DFT results

MgGeN2(10-10) (space group R-3m, rhombohedral), slab thickness = 4.3 Å by PBE+D3 (remark: doubtful: it includes the strain energy of another functional's geometry) => surface formation energy 2.56 J/m2
Mg2AsI(11-20) (space group R3m, rhombohedral), slab thickness = 6.7 Å by DFT-PBE => surface formation energy 0.31 J/m2
titanium platinum silicide TiPtSi2 (space group Pmc21, orthorhombic), (010) surface plane, slab thickness = 14.0 Å by DFT (LDA) (remark: doubtful: it includes the strain energy of another functional's geometry) => surface formation energy 1.69 J/m2
WP (space group I41md), (110) surface, 6.8 Å film by PET-OMat-S (machine-learned potential) => surface formation energy 1.88 J/m2